Q: What does r2SCAN+rVV10 give for tricarbonyl(trimethylenemethane)ruthenium adsorbed on SiO2(101) in the α-cristobalite phase functionalized with Si-H groups at 4.9 nm⁻² (1.63 nm² cell)?
A: The change in the cell's dipole moment on adsorption (positive if its positive end points outward) is 0.12 e Å, the zero-point correction to the adsorption energy is 0.01 eV and the harmonic entropy of adsorption (250 °C, 1 bar) is -171 J/(mol K).

Q: What does r2SCAN+rVV10 give for tetrakis(tert-butoxo)hafnium adsorbed on bare Ru(0001) (1.57 nm² cell)?
A: The change in the cell's dipole moment on adsorption (positive if its positive end points outward) is 1.19 e Å, the change in work function on adsorption is -1.39 eV, the zero-point correction to the adsorption energy is -0.07 eV and the harmonic entropy of adsorption (250 °C, 1 bar) is -284 J/(mol K).

Task: estimate the r2SCAN+rVV10 result for (2,4-dimethylpentadienyl)(ethylcyclopentadienyl)ruthenium adsorbed on clean TiN(100) surface (1.16 nm² cell).
Answer: change in the cell's dipole moment on adsorption (positive if its positive end points outward) 0.37 e Å, change in work function on adsorption -0.59 eV, zero-point correction to the adsorption energy 0.00 eV and harmonic entropy of adsorption (250 °C, 1 bar) -191 J/(mol K)

Q: What does r2SCAN+rVV10 give for Hf(NO3)4 adsorbed on amorphous Si3N4 with 4.3×10¹⁴ cm⁻² NH2 and 4.3×10¹⁴ cm⁻² NH (1.16 nm² cell) (remark: one patch of a glass that a learned potential made; the slab has a lower form)?
A: The change in the cell's dipole moment on adsorption (positive if its positive end points outward) is -1.09 e Å, the zero-point correction to the adsorption energy is 0.07 eV and the harmonic entropy of adsorption (250 °C, 1 bar) is -226 J/(mol K).

Q: What does r2SCAN+rVV10 give for H2O adsorbed on a full inhibitor layer of butylphosphonic acid (bound by BuPO3H2 → PC4H10O3* + ½ H2; 5.9 per nm²) on bare Mo(110) (1.54 nm² cell) (remark: includes a rearrangement of the surface)?
A: The change in the cell's dipole moment on adsorption (positive if its positive end points outward) is -0.34 e Å, the change in work function on adsorption is 0.40 eV, the zero-point correction to the adsorption energy is 0.04 eV and the harmonic entropy of adsorption (250 °C, 1 bar) is -95 J/(mol K).

Q: What does r2SCAN+rVV10 give for tricarbonyl(trimethylenemethane)ruthenium adsorbed on F-terminated amorphous Al2O3 (7.2 F nm⁻²) (1.11 nm² cell) (remark: one patch of a glass that a learned potential made; the slab has a lower form)?
A: The change in the cell's dipole moment on adsorption (positive if its positive end points outward) is 0.54 e Å, the zero-point correction to the adsorption energy is 0.04 eV and the harmonic entropy of adsorption (250 °C, 1 bar) is -188 J/(mol K).